Computed values

HSE06 run on CoPt2Ni9 (P-3m1, #164), -1% biaxial strain parallel to (0001) finished: total magnetic moment per atom = 0.90 μB/atom
SOGGA run on V2Co4PtGeSi4 (I4mm), at 7.5 GPa finished: electronic density of states near the Fermi level (within about 0.4 eV) = 0.690 states/eV per atom, spin polarisation of the electronic states near the Fermi level = 7.68 %, maximum site-projected spin moment = 0.405 Bohr magnetons
r2SCAN run on vanadium trifluoride (Pm-3m, #221), moments alternating up-down-up-down finished: total magnetic moment per atom = 0.00 μB/atom
HSE06+D3(BJ) run on C8H18N2Se4 (C2/m, #12) finished: calculated smallest valence-to-conduction band gap at the same k-point = 2.520 eV